Calculated properties

Task: estimate the r2SCAN+rVV10 with HSE06 band edges result for I41/amd YSi2(001) on P21/c ZnAs2(100) (remark: this method failed a lab check: a barrier's change between two metals on one substrate).
Answer: electron barrier 0.46 eV and hole barrier 0.42 eV

Task: estimate the r2SCAN result for NbIr on Si(111).
Answer: interface energy -0.08 J/m²

Q: What does r2SCAN give for the In₃Tc–HfO₂ interface (remark: a learned potential made the glass)?
A: The work function of the parted electrode is 4.103 eV and the unrelaxed work of separation is 0.519 J/m².

Q: What does r2SCAN+rVV10 give for a tetragonal TiAl₃(001)/orthorhombic Sr₂Ta₂O₇(010) stack (remark: this method failed a lab check: work of separation)?
A: The work of separation is 1.46 J/m².

Q: What does r2SCAN+rVV10 give for a TaN(112̄0) (P6̄m2)/trigonal Ti₂O(0001) stack?
A: The work of separation is 4.93 J/m², the shortest distance across is 2.27 Å and the contact potential is -0.16 eV.

Q: What does r2SCAN+rVV10 give for Au(111)/tetragonal zirconia-type ZrO₂(001) (remark: this method failed a lab check: a work of adhesion's change between two substrates)?
A: The work of separation is 0.56 J/m², the work of adhesion (at most twice the metal's surface energy) is 0.56 J/m² and the contact angle is 123 degrees.

Task: estimate the r2SCAN result for the PdIn/AlGaAs₂(001) contact.
Answer: interface energy 0.90 J/m²

Task: estimate the HSE06 + SOC result for the junction between Al₀.₄₃₇₅Ga₀.₅₆₂₅N and In₀.₁₈₇₅Ga₀.₈₁₂₅N (substrate: GaN(101̄0)).
Answer: electron barrier from the first layer into the second -0.915 eV, computed first layer's gap 3.911 eV and computed second layer's gap 2.484 eV

Task: estimate the r2SCAN+rVV10 result for a cubic C(110)/tetragonal RuO₂(100) stack, which rearranged (remark: this method missed its lab check).
Answer: static permittivity of the film's bulk crystal along the normal 5.79 and electronic permittivity of the film's bulk crystal along the normal 5.79

Task: estimate the r2SCAN+rVV10 result for a tetragonal W₂B(001)/hexagonal CuAlO₂(101̄0) stack.
Answer: shortest distance across 2.02 Å and interface dipole 0.54 eV

Q: What does r2SCAN+rVV10 give for monolayer WTeS stacked on monolayer In2Se3-oct?
A: The binding energy is 15.89 meV/Å², the spacing is 3.336 Å and the interface dipole is -0.207 eV.

Q: What does r2SCAN+rVV10 give for an orthorhombic LaScO₃(111)/tetragonal Mo₂N(101) stack, which rearranged (remark: this method missed its lab check)?
A: The electronic permittivity of the film along the normal is 4.67.

Task: estimate the r2SCAN+rVV10 with HSE06 band edges result for a rhombohedral CaCN₂(112̄0)/monoclinic Ba₂Bi₂O₅(100) stack.
Answer: valence offset (film less substrate) 0.17 eV and conduction offset (film less substrate) 2.29 eV

Q: What does r2SCAN give for the CaPd–Al₂O₃ interface (remark: a learned potential made the glass; this method failed a lab check: effective work function on HfO₂)?
A: The effective work function is 3.330 eV.

Q: What does HSE06 give for Ti impurity at the Ni site of the NiSi(100)/Si(111) heterointerface (1.3 x 10^14 cm^-2) (remark: another sort of site lies lower; the contact is strongly strained; an idealized interface; the same calculation in r2SCAN failed its lab check)?
A: The energy relative to the main interface site (in place of Si, in the interface) is -0.21 eV, the energy relative to the main interface site (in place of Ni, in the fourth atomic layer of NiSi) is -0.01 eV and the energy relative to the main interface site (in place of Ni, in the interior of NiSi) is 0.61 eV.

Q: What does r2SCAN give for the Tl/AlSb(001) contact?
A: The interface energy is 0.50 J/m².